Simulation summary

Ca$_3$VO$_4$ [P2/c] was studied in PBEsol, where its bulk modulus equals 132 GPa. Within HSE06, AuAgCu$_2$ [P4/mmm] is found to have a bulk modulus of 121 GPa.